Calculated properties

compound, system, theory, remark, result
clean TiN(100) surface, "tetraisopropoxohafnium adsorbed, 1.78 nm² of surface per supercell", transition-state theory on optB88-vdW//r²SCAN+rVV10, not checked against measurements, "E_a(molecular desorption, 250 °C) in the Arrhenius rate law 3.80 eV; log10 of the molecular desorption rate constant in s⁻¹ at 150 °C -21.7; log10 of the molecular desorption rate constant in s⁻¹ at 250 °C -13.1; log10 of the molecular desorption rate constant in s⁻¹ at 350 °C -7.2; log10 of the molecular desorption rate constant in s⁻¹ at 450 °C -3.0"
"loss of one H atom from adsorbed NH2 to the Ru(10-15) surface, leaving NH* and H*", -, harmonic transition-state theory on r²SCAN+rVV10//rev-vdW-DF2, the same calculation in rev-vdW-DF2 missed its lab check on barriers, "log10 of the forward rate constant in s⁻¹ at 200 °C 2.6; log10 of the forward rate constant in s⁻¹ at 300 °C 4.5; log10 of the forward rate constant in s⁻¹ at 400 °C 5.8; log10 of the reverse rate constant in s⁻¹ at 300 °C, per site at unit coverages 2.7"